Computed values

Formula & Case & Functional & Remark & Initial-state energy relative to an isolated neutral dangling bond, gas-phase H2 and a hole at the valence-band maximum of GaN [eV] \\
\hline
N dangling bond (backed by three Ga) near the interface of SiO2 on the polar faces of GaN & 1.0 Å into the GaN from interface 2, the N face, (000-1), of GaN against SiO2, total charge +1, reaction: N-H + H on an anion → bare N + H2 & hybrid DFT (HSE06) & one path at one site in one model; not checked against measurements & -4.91 \\